First-principles data

r2SCAN run on Na2Be4(B2O5)(BO3)2 (P1) finished: enthalpy of formation = -2.70 eV atom⁻¹